First-principles data

Formula; Case; Method; Remark; Result
gaseous GaMe(Me-amd); name: (N,N'-dimethylacetamidinato)(methyl)gallium; ωB97M-V//ωB97X-D3(BJ); not checked against measurements; "vertical ionisation energy (VIE) 6.33 eV; adiabatic ionization potential 5.09 eV; EA (vertical) 0.21 eV; AEA 0.84 eV; vertical detachment energy of the anion 1.29 eV"
zinc blende GaN co-doped with 25% Zn and 12.5% Nb on the cation sites; stress-free, one quasi-random Ga30Zn12Nb6N48 cell; r2SCAN+rVV10; not checked against measurements; ΔE vs. wurtzite (B4) 42.0 meV per formula unit